As measured, Ni3Fe (Cu3Au type, Pm-3m) has an ordered moment of 2.99 μB (for Fe, ordered state). We ran r²SCAN on orthorhombic Ni3Fe in Pnma, #62 and found that its site moments (Fe) is 3.04 μB.

We ran r²SCAN+U on monoclinic VBaLiF6 in C2, #5 and found that its site moments (V) is 1.54 μB.

We ran r²SCAN on monoclinic Ru5MnNb4 in C2/m, #12 and found that its site moments (Mn) is 3.15 μB.

We ran r²SCAN on orthorhombic ScY5 in Amm2, #38 and found that its site moments (Sc) is 0.59 μB.

We ran r²SCAN on orthorhombic FeCr5Ta6 in Immm, #71 and found that its site moments (Fe) is -0.48 μB.

We ran r²SCAN+U on AgCr(PO4)2 in P-1 and found that its site moments (Ag) is -0.42 μB and its site moments (Cr) is 1.76 μB.

We ran r²SCAN+rVV10 on rhombohedral AlPt2Ba2 in R-3m, #166 and found that its site moments (Ba) is 0.04 μB.

We ran r²SCAN+U on monoclinic NpK3Cl6 in P2_1/c, #14 and found that its site moments (Np) is 3.70 μB.